First-principles data

CuGa2LaRh [P4/nmm] by r²SCAN -> elastic constant (C11) 173 GPa, elastic constant (C12) 63.8 GPa, elastic constant (C13) 80.3 GPa, elastic constant (C33) 133 GPa, elastic constant (C44) 46.8 GPa, elastic constant (C66) 48.2 GPa
NiO10P2Ti2 [P2_1/c] by r²SCAN+U -> formation energy -2.71 eV per atom
Sc4HfN5 [Immm] by r²SCAN -> wavelength (dip in reflectance) 690 nm, reflectance (dip in reflectance) 1 %
Cs3S6ThY2 [C2/m] by r²SCAN+rVV10 -> mean Bader charge (Cs) 0.74 e, mean Bader charge (Y) 1.98 e, mean Bader charge (Th) 2.29 e, mean Bader charge (S) -1.41 e
Au3GaSr2 [Fmmm] by r²SCAN -> electrons per atom (filled shells, Au 5d) 9.8, band centre from the Fermi level (filled shells, Au 5d) -4.60 eV, electrons per atom (filled shells, Ga 4s) 1.6, band centre from the Fermi level (filled shells, Ga 4s) -6.24 eV, electrons per atom (filled shells, Ga 4p) 2.7, band centre from the Fermi level (filled shells, Ga 4p) -2.38 eV
ordered ScGa4.5Al0.5 [P4/mmm] by r²SCAN -> states at the Fermi level per eV per atom of its element (Sc 3d) 0.66, states at the Fermi level per eV per atom of its element (Ga 4s) 0.11, states at the Fermi level per eV per atom of its element (Ga 4p) 0.26, states at the Fermi level per eV per atom of its element (Al 3p) 0.20
ScAsS [P4/nmm] by r²SCAN -> nearest neighbours (As–As) 2.60 Å, nearest neighbours (Sc–S) 2.67 Å
Cu2MgSiTe4 [I-42m] by r²SCAN+rVV10 shifted to the HSE06 gap -> refractive index at long wavelengths 2.94, electronic permittivity 8.64, refractive index at 589 nm 3.61, birefringence at long wavelengths 0.130, birefringence at 589 nm 0.270, onset of direct absorption at 1 per μm 1.69 eV
BCrMn [C2/m] by r²SCAN -> states at the Fermi level 0.49 per eV per atom
KTaV2O8 [Pnma] by r²SCAN shifted to the HSE06 gap -> refractive index at 589 nm (along a) 2.08, refractive index at 589 nm (along b) 2.04, refractive index at 589 nm (along c) 2.08
HfTi2ZnN [P4/mmm] by r²SCAN -> mean Bader charge (Hf) 1.30 e, mean Bader charge (Ti) 1.15 e, mean Bader charge (Zn) -1.48 e, mean Bader charge (N) -2.12 e
BiNi2Y5 [I4/mcm] by r²SCAN -> absorption of a small sphere in water (400 to 700 nm) 20 μm²/μm³, absorption of a small sphere in water (700 to 1350 nm) 6.5 μm²/μm³
Cl8K2Se [C2/m] by HSE -> calculated least direct gap 2.87 eV, calculated band gap with spin-orbit coupling 2.79 eV
GaS3Se2Y6 [C2/m] by r²SCAN -> unscreened plasma energy of free electrons 4.04 eV, least unscreened plasma energy over polarisations 3.90 eV, lowest plasmon 16.99 eV, sunlight absorbed by an opaque piece 54 %, daylight through a 10 nm film 51 %, width of hyperbolic range 0.00 eV
Ac2NiO8Os [P-1] by HSE -> calculated band gap 1.13 eV
Cr2NiO24P6V3 [P1] by r²SCAN+U shifted to the HSE06 gap -> calculated onset above band gap 0.01 eV, onset of direct absorption at 10 per μm 1.80 eV, direct absorption at 589 nm 0.75 per μm, efficiency of an ideal solar cell 0.5 μm thick by direct absorption 17.4 %
CsO8ScTe3 [P-1] by r²SCAN -> mean Bader charge (Cs) 0.90 e, mean Bader charge (Sc) 2.17 e, mean Bader charge (Te) 2.33 e, mean Bader charge (O) -1.26 e
IrMgZr [Pnma] by r²SCAN -> mean interband ε2 from 800 to 2500 nm 26
IrNb2V3 [P6_3/mmc] by r²SCAN -> reflectance (450 nm) 59 %, reflectance (550 nm) 63 %, reflectance (633 nm) 62 %, reflectance (650 nm) 62 %
BrMnO2Ra [Cmcm] by r²SCAN+U -> nearest neighbours (Mn–O) 1.89 Å, nearest neighbours (Ra–O) 2.80 Å, nearest neighbours (Mn–Br) 3.27 Å
MnRhAsO6 [P-31c] by r²SCAN+U -> mean Bader charge (Mn) 1.82 e, mean Bader charge (Rh) 1.70 e, mean Bader charge (As) 2.84 e, mean Bader charge (O) -1.06 e
In2Pd9V [P4/mmm] by r²SCAN -> net magnetic moment 0.00 μB per atom
Al2GaPt4Y [R-3m] by r²SCAN -> absorption of a small sphere in water (400 to 700 nm) 22 μm²/μm³, absorption of a small sphere in water (700 to 1350 nm) 3.9 μm²/μm³
NaCaHgF6 [P42nm] by r²SCAN -> energy above hull 98 meV/atom, cohesive energy 3.58 eV/atom, density 4.55 g/cm³, formation energy with spin-orbit coupling -2.593 eV/atom